Calculated properties

At the r2SCAN meta-GGA level, an In atom (bonded to 5 O at 2.10 to 2.26 Å) in amorphous oxide with a metal composition of In:Ga:Zn = 3:1:1 (quenched sample no. 8, free of defects) (remark: such values missed their lab check, which had only other elements; a learned potential made the glass) shows a quadrupole coupling C_Q of ¹¹⁵In of -165 MHz and a field-gradient asymmetry η of 0.76.
According to r2SCAN meta-GGA, polar orthorhombic (Pca21) HfO2 with Tm on 12.5% of the cation sites and compensating vacancies on 3.12% of the O sites (stress-free, one quasi-random Hf28Tm4O62 cell, uniform polarization reversal through the tetragonal structure) (remark: not checked against measurements) has a switching barrier of 41.6 meV per formula unit, an energy of the reversed state relative to the start, with the dopants left in place of 33.7 meV per formula unit and a spontaneous polarization (half the charge switched along c) of 37.8 μC/cm².
At the r2SCAN+rVV10 level, acetic acid adsorbed on amorphous Si3N4 with 4.3 F and 4.3 NH per nm² (coverage 0.86 per nm², reacted: split into C2H3O2 (on Si) and H (on N), 1 O-H bond opened) (remark: not checked against measurements; one small patch, and a learned potential made the glass; the surface is metastable, as it has a lower form; other products may be lower) shows a reactive adsorption energy from the gas (negative if exothermic) of -1.02 eV.
According to HSE06 hybrid DFT, yttrium at the aluminum position next to zinc at the aluminum position (Y$_{\mathrm{Al}}$–Zn$_{\mathrm{Al}}$) in alpha-aluminum oxide (charge +1, spin 1, about C1 symmetry, nucleus: O with 3 Al at 1.89 to 2.11 Å, with the most spin) has a principal ¹⁷O hyperfine value (smallest in size) of 32.4 MHz, a principal ¹⁷O hyperfine value (middle in size) of 32.8 MHz, a principal ¹⁷O hyperfine value (largest in size) of -140 MHz and a core-polarization part of the isotropic ¹⁷O hyperfine coupling of 48.6 MHz.
According to ωB97X-D3(BJ), the reactant complex (RC) for the ligand-exchange reaction ScH$_{2}$Br + SiH$_{4}$ → ScH$_{3}$ + SiH$_{3}$Br in the gas phase (spin singlet) has a H-Si Mayer bond order (additional bond between the two reactants) of 0.14 and a total Hirshfeld charge on the first reactant's atoms of -0.17 e.
At the ωB97X-D3(BJ) level, the transition state for the oxidative addition reaction PtCl₂(CO) + Cl₂ → PtCl₄(CO) in the gas phase (S = 0 pathway) (remark: spin-contaminated) shows a magnitude of the imaginary frequency of 424 cm-1, a total Hirshfeld charge on the first reactant's atoms of -0.08 e and a magnitude of the net spin population on the first reactant's atoms of 0.36.
According to HISS, boron at the carbon position next to magnesium at the silicon position (B$_{\mathrm{C}}$–Mg$_{\mathrm{Si}}$) in 4H-silicon carbide (on the quasi-cubic site of C and the quasi-cubic site of Si, net spin 1 μB at charge +2 and 2 μB at charge +1) (remark: it has rearranged away from the named sites; one charge is never the lowest (negative U); the same atoms are lower as another defect; such barriers missed their lab check, and real ones can be far lower) has a Marcus capture barrier (electron capture at charge +2) of 0.99 eV and a Marcus capture barrier (hole capture at charge +1) of 0.76 eV.
According to RPBE on rescaled r2SCAN geometries, a free-standing (110) nanofilm (thickness 1.91 nm) of zirconium disilicide (ZrSi$_{2}$) (No. 63) (atomic layers: 32, termination: Si on both faces, as-cut spacing to next Si layer: 0.37 Å) (remark: this method missed its lab check on elements' work functions) has a work function of 4.82 eV.
According to HSE06 ΔSCF on r2SCAN geometries, a Ga atom (with a share of the trapped electrons; neighbours O at 1.86, 1.94 and 2.00 Å; nearest metal Ga at 2.49 Å; 2.25 Å from the defect) at an O vacancy (charge 0; the missing O was bonded to 3 Ga; nearest metals Ga at 2.2 Å, Ga at 2.3 Å, Ga at 2.3 Å, Zn at 2.8 Å and Ga at 3.1 Å) in amorphous oxide with a metal composition of In:Ga:Zn = 1:4:1 (remark: not checked against measurements; a learned potential made the glass; includes a lasting rearrangement of the glass) has a core-level Ga 2p binding-energy shift (relative to its element's mean in the defect-free film) of -0.40 eV.
According to rev-vdW-DF2, the reaction Ir(acac)(CO)2* → Ir(CH3C(O)CC(CH3)O)(CO)2* + H* on Ir(211) precovered with 7.7 CO per nm² (1.82 nm² cell, acac: acetylacetonate) (remark: the barrier may be far too high, as the path may not begin at the reactant's lowest pose) has a C-H distance in the transition state (breaking bond) of 1.59 Å, a magnitude of the transition state's imaginary frequency (rigid slab) of 727 cm-1, a net Bader charge on the adsorbate in the transition state of -0.17 e and a zero-point correction to the forward barrier of -0.17 eV.
At the HSE06 on r2SCAN geometries level, R3m InGaZnO$_{4}$ with 25% of the Zn atoms replaced by B (3.1×10²¹ cm⁻³) (Ga/Zn layer-ordered crystal, periodic neutral dopants on C$_{s}$ sites, pristine r2SCAN cell, no SOC) (remark: this method missed its lab check; the host is distorted throughout the cell; another form is close in energy, and other methods may prefer it) shows a calculated change in the band gap (undoped host with as many electrons in jellium) of -0.244 eV, a rise of the absorption edge (undoped host with as many electrons in jellium) of 1.878 eV, an optical effective mass (undoped host with as many electrons in jellium) of 0.610 m_e and a unscreened plasma energy (undoped host with as many electrons in jellium) of 2.63 eV.
At the ωB97M-V//ωB97X-D3(BJ) level, the gas-phase dissociative ionization e⁻ + SiF3(SMe) → SiF3 + SMe⁺ (rearranged) + 2 e⁻ (remark: not checked against measurements) shows a thermochemical threshold energy at 0 K of 11.92 eV.
According to transition-state theory on RPBE with PBEsol's prefactor, a single Sb adatom at a B step (with a triangular microfacet) of Ti(0001) (remark: the same calculation in r2SCAN+rVV10 missed its lab check on barriers; the prefactor is assumed, and may be tenfold off; only a scale, as the barrier is under 3 kT) has a rate per path of descending the step by exchange (25 °C) of 1.9e+11 s⁻¹, a rate per path of descending the step by exchange (100 °C) of 3e+11 s⁻¹, a rate per path of descending the step by exchange (250 °C) of 5.1e+11 s⁻¹ and a rate per path of descending the step by exchange (400 °C) of 6.8e+11 s⁻¹.
At the PBEsol on r2SCAN geometries level, dissolved Ca in Ru2Al3 (I4/mmm) (rich limits set by the pure elements or spontaneous vacancies, ignoring other compounds) (remark: the same calculation in r2SCAN missed its lab check) shows an equilibrium activation energy of diffusion by Ru vacancies, from its most stable site (Ru-rich) of 6.37 eV and an equilibrium activation energy of diffusion by Ru vacancies, from its most stable site (Al-rich) of 3.10 eV.
According to r2SCAN+rVV10//rev-vdW-DF2, MoO$_{2}$Cl$_{2}$ adsorbed on (112)-oriented, Si-terminated tetragonal MoSi$_{2}$ after prior adsorption of 5.6 I atoms/nm² (periodic surface cell of 1.24 square nanometres) (remark: the same calculation in rev-vdW-DF2 missed its lab check on clean surfaces; the surface itself rearranges; the layer rearranges into a higher form than its reference, and a lower one may exist; an adsorbed state may be short-lived; the search may have missed a lower arrangement of the layer) has a change in adsorption energy from the clean surface (positive if weaker) of 1.11 eV.
According to rev-vdW-DF2, I loss from SiI$_{3}$OCH$_{3}$* to give SiI$_{2}$OCH$_{3}$* and I* on the Si-terminated (10$\bar{1}$2) facet of NbSi$_{2}$ already carrying 11.7 O adatoms per nm² (periodic surface cell of 1.53 square nanometres) (remark: this method missed its lab check on clean surfaces' barriers; the layer has a lower arrangement that the search missed; the surface itself rearranges; the layer rearranges into a higher form than its reference, and a lower one may exist; may include a further rebuilding of the surface; any barrier to entering the layer is left out) has an energy of the transition state relative to the gas-phase reactant of -0.13 eV.
At the r2SCAN meta-GGA level, the bcc Mo Σ11 (332)[1$\bar{1}$0] symmetric tilt grain boundary containing Ar (areal solute density 1/0.93 nm⁻²) (remark: only its sign was checked against measurements) shows a Rice-Wang change in the work of separation per solute atom (negative if embrittling) (solute left where the cleavage finds it) of -5.46 eV and a change in the work of separation per area (solute left where the cleavage finds it) of -0.94 J/m².
At the ωB97M-V/SMD//B3LYP-D4 level, the aqueous cleavage of the Si-Si bond of SiH2F-SiH3 (a cluster model of silicon) by F⁻ (3 further explicit waters, etchant at 1 mol/L, associative path) (remark: this method missed its lab check; rough, as its top isn't a saddle) shows a gas-phase electronic part of the Gibbs energy barrier at 25 °C of 48.1 kJ/mol, a continuum solvation part of the Gibbs energy barrier at 25 °C of 20.5 kJ/mol, a thermal enthalpy part of the Gibbs energy barrier at 25 °C of 0.2 kJ/mol and an entropic (-TΔS) part of the Gibbs energy barrier at 25 °C of -2.2 kJ/mol.
At the r2SCAN meta-GGA level, niobium at the hafnium position next to an oxygen monovacancy (Nb$_{\mathrm{Hf}}$–V$_{\mathrm{O}}$) in baddeleyite-type hafnia (ground-state configuration in each charge state) (remark: not checked against measurements) shows a relaxation volume (charge +1, Fermi level at the valence band top) of -4.2 Å³, a relaxation volume (charge +1, Fermi level at the conduction band bottom) of -3.3 Å³, a slope of the formation energy with tensile biaxial strain in the (001) plane (charge +1, Fermi level at the valence band top) of 89 meV/% and a slope of the formation energy with tensile strain under uniaxial stress along [100] (charge +1, Fermi level at the valence band top) of 55 meV/%.
At the r2SCAN meta-GGA level, an In atom (bonded to 5 O; to 6 O without the defect; 2.33 Å from the defect) at an O vacancy (charge +2; the missing O was bonded to 1 In and 2 Ga; nearest metals Ga at 2.1 Å, Ga at 2.2 Å, In at 2.3 Å, Ga at 3.2 Å and In at 3.5 Å) in amorphous In-Ga oxide (In:Ga = 2:1) (remark: such values missed their lab check, which had only other elements; a learned potential made the glass) shows a quadrupole coupling C_Q of ¹¹⁵In of 319 MHz and a field-gradient asymmetry η of 0.70.
According to r2SCAN meta-GGA, an O atom (bonded to 1 In and 3 Zn; 3.66 Å from the defect) at interstitial H (charge -1; as a hydroxyl; nearest metals Zn at 2.4 Å, Zn at 2.9 Å, In at 2.9 Å, Zn at 2.9 Å and In at 3.0 Å) in amorphous InZnO_x (In/Zn = 1/3) (remark: not checked against measurements; a learned potential made the glass; it may ionize in a larger cell; metals trap two of the electrons, and in HSE06 such forms are almost never as stable as charge +1; includes a lasting rearrangement of the glass; without the cell's charged background, about 0.2 eV higher per unit of positive charge; with the core hole its sign may differ) has an initial-state O 1s binding-energy shift (relative to its element's mean in the defect-free film) of 0.20 eV and an initial-state O 1s binding-energy shift (relative to the same atom without the defect) of -0.26 eV.
At the TASK level, an O interstitial near the Al$_{2}$O$_{3}$/Al$_{0.25}$Ga$_{0.75}$N(0001) interface (5.9 Å into the Al0.25Ga0.75N from interface 1, the Ga face, (0001), of Al0.25Ga0.75N against Al2O3, bonded to 1 Al + 3 Ga at charge +2, bonded to 1 Al + 2 Ga at charge -2) (remark: one site in one model; shallow levels aren't counted; includes a wider rearrangement of the stack; the defect moves or rebonds away from this site; its depth differs with its charge) shows a stable charge with the Fermi level at the VBM of Al0.25Ga0.75N of 2 e and a stable charge with the Fermi level at the CBM of Al0.25Ga0.75N of -2 e.
According to PBE0-D3(BJ)//ωB97X-D3(BJ), the gas-phase ligand exchange NiH(tmeda)Cl + BH3 → NiH2(tmeda) + BH2Cl (tmeda: tetramethylethylenediamine) (remark: not checked against measurements; a ground state's spin is unsure) has a reaction enthalpy at 298 K of 50.0 kJ/mol.
According to r2SCAN meta-GGA, an O atom (bonded to 2 Ga and 2 Zn at 1.90 to 2.10 Å) in amorphous GaZnO_x (Ga/Zn = 5/1) (quenched sample no. 8, free of defects) (remark: such values missed their lab check; a learned potential made the glass) has a quadrupole coupling C_Q of ¹⁷O of 2.17 MHz and a field-gradient asymmetry η of 0.53.